First-principles data

crystal, symmetry, system, theory, result
BiCuSeO, P4/nmm, (001) plane strained biaxially by +0.75%, r2SCAN, lowest ω_opt(Γ) (< 0 if imaginary) 33.52 cm^-1
YV2Ga2, I4/mmm, -, PBEsol, lowest ω_opt(Γ) (< 0 if imaginary) 139.6 cm^-1
YCo2Ge2, I4/mmm, (001) plane strained biaxially by +1.5%, MACE-MPA-0 (machine-learned potential), lowest ω_opt(Γ) (< 0 if imaginary) 101.3 cm^-1
L1₁-ordered PtCu, -, -, PET-OMAD-S (machine-learned potential), lowest ω_opt(Γ) (< 0 if imaginary) 109.7 cm^-1
SrSiF6, Fm-3m, in the SrTiF6 lattice, r2SCAN, lowest ω_opt(Γ) (< 0 if imaginary) 81.64 cm^-1; mean clamped-ion dielectric constant 1.672; polarization-averaged long-wavelength refractive index 1.293; optical birefringence (extraordinary minus ordinary) 0.000
LiTlZrF6, P312, in the LiTlTiF6 lattice, r2SCAN, lowest ω_opt(Γ) (< 0 if imaginary) 57.01 cm^-1
SrCuIrGe2, I-4m2, -, PBEsol, lowest ω_opt(Γ) (< 0 if imaginary) 73.09 cm^-1; phonon-limited in-plane resistivity ρ_ab at 300 K 23.78 uOhm cm; c-axis ρ_e-ph at 300 K 26.02 uOhm cm; λ 0.469; electron mean free path at 300 K 5.744 nm
C15 TiCr2, -, (001) plane strained biaxially by -1.5%, PBEsol, lowest ω_opt(Γ) (< 0 if imaginary) 233.3 cm^-1
In4NP3, P3m1, -, PBEsol, lowest ω_opt(Γ) (< 0 if imaginary) 40.62 cm^-1
HfGaAl2, P4/mmm, -, PET-OMat-S (machine-learned potential), lowest ω_opt(Γ) (< 0 if imaginary) 108.7 cm^-1
AuGaSTe, I2_12_12_1, in the AgGaSTe lattice, PBEsol, lowest ω_opt(Γ) (< 0 if imaginary) -28.29 cm^-1
CdZrZn2, P4/mmm, in the MgZrZn2 lattice, HSE06, lowest ω_opt(Γ) (< 0 if imaginary) 94.76 cm^-1